Computed values

homogeneous gas reaction in which RuCl2(CO)2 oxidatively adds HCl to afford RuHCl3(CO)2
functional: ωB97X-D3(BJ)
q(Ru) (Hirshfeld, product): 0.41 e

the gas-phase oxidative addition Ru(Me-amd)2(CO) + H2O → RuH(Me-amd)2(OH)(CO), Me-amd: N,N'-dimethylacetamidinate
functional: ωB97X-D3(BJ)
q(Ru) (Hirshfeld, product): 0.52 e

homogeneous gas reaction in which Ru(C6H6) oxidatively adds SiH4 to afford RuH(C6H6)(SiH3)
functional: ωB97X-D3(BJ)
q(Ru) (Hirshfeld, product): 0.25 e

gas-phase addition pathway from RuO4 + CH3OH to RuO2(OHCH2O)(OH)
functional: ωB97X-D3(BJ)
q(Ru) (Hirshfeld, product): 0.88 e
q(C) (Hirshfeld, product): 0.06 e

gas-phase oxidative addition Ru(dmbd)(CO)2 + Si2H6 → Ru(SiH3)2(dmbd)(CO)2, dmbd: 2,3-dimethylbutadiene
functional: ωB97X-D3(BJ)
remark: the bond is only partly broken in the product
q(Ru) (Hirshfeld, product): 0.24 e

the gas-phase addition RuOF4 + H2 → RuH(OH)F4
functional: ωB97X-V
remark: spin-contaminated; a species has a lower, rearranged form
q(Ru) (Hirshfeld, product): 0.81 e

homogeneous gas reaction in which Ru(CH2CHCH2)2 oxidatively adds SiH2Cl2 to afford RuH(CH2CHCH2)2(SiHCl2)
functional: ωB97X-D3(BJ)
q(Ru) (Hirshfeld, product): 0.32 e

gas-phase oxidative addition Ru(CH3)Cp(CO) + HCl → RuH(CH3)CpCl(CO)
functional: ωB97X-D3(BJ)
remark: a species has a lower, rearranged form
q(Ru) (Hirshfeld, product): 0.38 e

gas-phase oxidative addition Ru(PhEt) + CH3CH2I → Ru(C2H5)(PhEt)I, PhEt: ethylbenzene
functional: ωB97X-D3(BJ)
q(Ru) (Hirshfeld, product): 0.32 e

the gas-phase oxidative addition Ru(chd)(CO)2 + NH3 → RuH(NH2)(chd)(CO)2, chd: 1,3-cyclohexadiene
functional: ωB97X-D3(BJ)
q(Ru) (Hirshfeld, product): 0.31 e

the gas-phase oxidative addition Ru(CH3)Cp(CO) + SiH4 → RuH(SiH3)(CH3)Cp(CO)
functional: ωB97X-D3(BJ)
remark: the bond is only partly broken in the product
q(Ru) (Hirshfeld, product): 0.31 e

gas-phase oxidative addition Ru(Me-amd)2(CO) + HCl → RuH(Me-amd)2Cl(CO), Me-amd: N,N'-dimethylacetamidinate
functional: ωB97X-D3(BJ)
remark: a species has a lower, rearranged form
q(Ru) (Hirshfeld, product): 0.49 e

the gas-phase reaction Ru(chd)(CO)2 + Si(OOH)(OSiH3)3 → RuH(OOSi(OSiH3)3)(chd)(CO)2, second reactant: a molecular model of a hydroperoxide; surface modeled: silica; chd: 1,3-cyclohexadiene
functional: ωB97X-D3(BJ)
remark: a species has a lower, rearranged form
q(Ru) (Hirshfeld, product): 0.32 e

gas-phase reaction Ru(tmm)(CO)2 + Si(NH2)(OSiH3)3 → RuH(NHSi(OSiH3)3)(tmm)(CO)2, second reactant: a molecular model of an amino group on oxide; surface modeled: silicon oxynitride; tmm: trimethylenemethane
functional: ωB97X-D3(BJ)
remark: a species has a lower, rearranged form; a species is a high-lying triplet, not what would really form
q(Ru) (Hirshfeld, product): 0.35 e

gas-phase addition pathway from RuO4 + N2H4 to RuO3(NH2NH)(OH)
functional: ωB97X-D3(BJ)
remark: a species has a lower, rearranged form
q(Ru) (Hirshfeld, product): 0.89 e

the gas-phase addition RuO4 + SiH4 → RuO2(SiH3O)(OH)
functional: ωB97X-D3(BJ)
q(Ru) (Hirshfeld, product): 0.91 e
q(Si) (Hirshfeld, product): 0.38 e